V_O defect in the vicinity of the interface between a-Al2O3 and the (11-20) surface of ZnO, 4.2 Å from interface 2 in a-Al2O3, coordinated by 3 Al | TASK (remark: one site in one model; a metastable level in HSE06; the same calculation in HSE06 missed its lab check) | transition level above valence band of ZnO (+1/0) 2.02 eV